{"compound": "SnGe6S3Te4", "space_group": "Cm, monoclinic", "system": "S-site N (next to 3 Ge), 1 out of 6", "method": "vdW-DF2", "remark": "doubtful: it includes the strain energy of another functional's geometry", "substitution energy E_sub [eV]": 2.1}
{"compound": "RhSrBaGe", "space_group": "R3m, rhombohedral", "system": "Sr-site Hf, 1 out of 7", "method": "SG4", "remark": "doubtful", "substitution energy E_sub [eV]": 0.7}
{"compound": "CuYS2", "space_group": "P212121, orthorhombic", "system": "S-site P (site 1 of 2), 1 out of 16", "method": "DFT (PBEsol)", "substitution energy E_sub [eV]": 2.2}
{"compound": "Pd4Zr3", "space_group": "R-3, rhombohedral", "system": "Pd-site Ni (site 2 of 3), 1 out of 16", "method": "r2SCAN+rVV10", "substitution energy E_sub [eV]": 1.0}
{"compound": "SnMo3S7Te", "space_group": "P3m1, trigonal", "system": "Mo-site Cr (site 1 of 3), 1 out of 9", "method": "N12", "remark": "doubtful: it includes the strain energy of another functional's geometry", "substitution energy E_sub [eV]": 1.3}
{"compound": "Mg8SiGe3", "space_group": "Pm-3m, cubic", "system": "Ge-site Sb, 1 out of 6", "method": "r2SCAN meta-GGA", "substitution energy E_sub [eV]": 0.2}
{"compound": "Pt7Cu", "space_group": "Fm-3m", "system": "Ti substituting for Pt (next to 2 Cu and 10 Pt), 1 in 28", "method": "PET-OMat-S (machine-learned potential)", "substitution energy E_sub [eV]": -3.3}
{"compound": "Zn6CdMgO8", "space_group": "Pm, monoclinic", "system": "O-site P (site 5 of 8), 1 out of 16", "method": "r2SCAN meta-GGA", "substitution energy E_sub [eV]": 4.8}
{"compound": "Ru2B3", "space_group": "P63/mmc, hexagonal", "system": "Ru-site Zr, 1 out of 16", "method": "DFT-LDA", "remark": "doubtful: it includes the strain energy of another functional's geometry", "substitution energy E_sub [eV]": 1.1}
{"compound": "GaMn6V5", "space_group": "C2/m, monoclinic", "system": "vanadium-site Ta (site 2 of 3), 1 out of 10", "method": "DFT (PBEsol)", "remark": "doubtful: it relaxed to a cell whose proportions differ from the given one's by over 8%", "substitution energy E_sub [eV]": 0.4}
{"compound": "Hf2NbS3Te3", "space_group": "P3m1", "system": "Bi substituting for Te (site 2 of 3), 1 in 12", "method": "rVV10", "remark": "doubtful", "substitution energy E_sub [eV]": 1.2}
{"compound": "ZnNi3Ca2Si4", "space_group": "C222, orthorhombic", "system": "Ni-site Pt (4-fold site), 1 out of 9", "method": "DFT (PBEsol)", "substitution energy E_sub [eV]": -1.0}
{"compound": "Ge3N4", "space_group": "I41/amd", "system": "B substituting for Ge (4-fold site), 1 in 12", "method": "DFT (PBEsol)", "substitution energy E_sub [eV]": 2.0}
{"compound": "AlB2-type ScB2", "system": "Sc-site K, 1 out of 8", "method": "vdW-DF3-opt1", "remark": "doubtful: it includes the strain energy of another functional's geometry", "substitution energy E_sub [eV]": 7.0}
{"compound": "Zn4PdPt3Ca2", "space_group": "C222, orthorhombic", "system": "Zn-site Al (site 2 of 3), 1 out of 12", "method": "HSE06 hybrid DFT", "substitution energy E_sub [eV]": -0.9}
{"compound": "InAg2BSe4", "space_group": "I-4, tetragonal", "system": "In-site Ga, 1 out of 4", "method": "r2SCAN meta-GGA", "substitution energy E_sub [eV]": 0.0}
{"compound": "Bi2ZnZr3Hf3", "space_group": "P31m, trigonal", "system": "Bi-site Si, 1 out of 12", "method": "DFT (PBEsol)", "substitution energy E_sub [eV]": -0.7}
{"compound": "B2 CoTi", "system": "Co-site Pb, 1 out of 16", "method": "PET-OMat-S (machine-learned potential)", "substitution energy E_sub [eV]": 2.4}
{"compound": "InAl2As2Sb", "space_group": "I-4m2", "system": "Ge substituting for As, 1 in 10", "method": "HSE06 hybrid DFT", "remark": "doubtful: it includes the strain energy of another functional's geometry", "substitution energy E_sub [eV]": 1.9}
{"compound": "hexagonal Ti5Si3", "system": "Si-site Re, 1 out of 12", "method": "PET-OMat-S (machine-learned potential)", "substitution energy E_sub [eV]": 2.3}
{"compound": "Pt3RuZr2Si4", "space_group": "P-4m2, tetragonal", "system": "Zr-site Ta, 1 out of 8", "method": "DFT (PBEsol)", "substitution energy E_sub [eV]": 1.9}
{"compound": "LaCu2Bi2S2O4", "space_group": "C2/m", "system": "I substituting for S, 1 in 8", "method": "PET-OMAD-S (machine-learned potential)", "remark": "doubtful: it includes the strain energy of another functional's geometry", "substitution energy E_sub [eV]": -0.4}
{"compound": "PdLiKCl6", "space_group": "P312, trigonal", "system": "Cl-site Br, 1 out of 36", "method": "r2SCAN meta-GGA", "substitution energy E_sub [eV]": 0.3}
{"compound": "Hf4N5", "space_group": "I4/m, tetragonal", "system": "N-site C (4-fold site), 1 out of 20", "method": "DFT (PBEsol)", "substitution energy E_sub [eV]": 2.9}
{"compound": "KLi2LuSb2", "space_group": "P-3m1", "system": "Na substituting for Li, 1 in 18", "method": "PET-OMAD-S (machine-learned potential)", "substitution energy E_sub [eV]": 0.5}
{"compound": "In6P3AsSb2", "space_group": "Pm, monoclinic", "system": "P-site N (site 2 of 3), 1 out of 6", "method": "SOGGA", "substitution energy E_sub [eV]": 1.5}
{"compound": "Cd3BeTe4", "space_group": "P-43m, cubic", "system": "Cd-site Ga, 1 out of 12", "method": "PET-OMat-S (machine-learned potential)", "substitution energy E_sub [eV]": 0.8}
{"compound": "La3GeS2", "space_group": "P-3m1, trigonal", "system": "Ge-site Si, 1 out of 4", "method": "optPBE-vdW", "substitution energy E_sub [eV]": 0.4}
{"compound": "CsCl-type ZnZr", "system": "Zn-site Cu, 1 out of 16", "method": "PET-MAD-S 1.6+D3(BJ) (machine-learned potential)", "substitution energy E_sub [eV]": 0.6}
{"compound": "WNb2HfC3", "space_group": "R3m, rhombohedral", "system": "Nb-site Mo (3-fold site), 1 out of 14", "method": "rev-vdW-DF2", "remark": "doubtful: it includes the strain energy of another functional's geometry", "substitution energy E_sub [eV]": 0.3}
{"compound": "HfTi5Nb2N8", "space_group": "I4/mmm", "system": "Mo substituting for Ti (site 1 of 2), 1 in 10", "method": "HSE06 hybrid DFT", "substitution energy E_sub [eV]": 3.0}
{"compound": "tetragonal AlPt3", "space_group": "P4/mbm, tetragonal", "system": "Al-site Bi, 1 out of 8", "method": "GAM", "remark": "doubtful: it includes the strain energy of another functional's geometry", "substitution energy E_sub [eV]": 1.9}